Computed values

r²SCAN gives Al3 Fe1 Ge2 Ti3 (space group #189) a total magnetic moment per atom of 0.00 μ_B/atom. r2SCAN+U+rVV10 predicts that Cl6 Rb1 Sn1 V1 (space group #149) has a total magnetic moment per atom of 0.22 μ_B/atom. r²SCAN predicts that MoFe5 (space group F-43m) has a total magnetic moment per atom of 1.91 μ_B/atom. r²SCAN gives Fe2NiPd (space group P4/mmm) a total magnetic moment per atom of 1.76 μ_B/atom. r2SCAN+U gives F6 Sr1 W1 (space group #2) a total magnetic moment per atom of 0.00 μ_B/atom. r²SCAN gives GdLuCu2O2Te2 (space group P4mm) a total magnetic moment per atom of 0.00 μ_B/atom. r²SCAN gives Al9 Ga4 Sc11 (space group #65) a total magnetic moment per atom of 0.00 μ_B/atom. r2SCAN+U predicts that Co1 O6 Pt1 Sb1 (space group #163) has a total magnetic moment per atom of 0.44 μ_B/atom. r²SCAN predicts that Ag2 Al1 La5 (space group #140) has a total magnetic moment per atom of 0.10 μ_B/atom. r²SCAN gives O8 Pu1 Rb1 V2 (space group #12) a total magnetic moment per atom of 0.25 μ_B/atom. r²SCAN gives Ce3 Na4 S8 Th1 (space group #166) a total magnetic moment per atom of 0.24 μ_B/atom. r²SCAN predicts that Ag3 F12 K1 Na4 (space group #204) has a total magnetic moment per atom of 0.10 μ_B/atom. r²SCAN predicts that Al1 Fe1 Mo1 (space group #107) has a total magnetic moment per atom of 0.00 μ_B/atom. r²SCAN gives V14MoAl (space group Cmmm) a total magnetic moment per atom of 0.00 μ_B/atom. r²SCAN predicts that Eu2 K3 O6 Sr1 (space group #12) has a total magnetic moment per atom of 0.92 μ_B/atom. r²SCAN gives Co1 Hf3 Rh2 (space group #123) a total magnetic moment per atom of 0.00 μ_B/atom. r²SCAN gives Li1 Pa1 S3 Tl1 (space group #63) a total magnetic moment per atom of 0.00 μ_B/atom. r²SCAN predicts that Cu2 Mg1 O8 V2 (space group #12) has a total magnetic moment per atom of 0.00 μ_B/atom. r2SCAN+rVV10 gives Ba2Sr5Bi3O2 (space group I4/mmm) a total magnetic moment per atom of 0.07 μ_B/atom. r²SCAN gives ScMg2 (space group P6/mmm) a total magnetic moment per atom of 0.19 μ_B/atom. r2SCAN+rVV10 gives Ba4 Cu1 Zn1 (space group #123) a total magnetic moment per atom of 0.12 μ_B/atom. r2SCAN+U+rVV10 gives Ag1 Cl6 Cu1 K2 (space group #12) a total magnetic moment per atom of 0.00 μ_B/atom. r2SCAN+U gives Ag1 F4 Ni1 (space group #65) a total magnetic moment per atom of 0.17 μ_B/atom. r2SCAN+U+rVV10 predicts that KCaVBr6 (space group C2/c) has a total magnetic moment per atom of 0.22 μ_B/atom.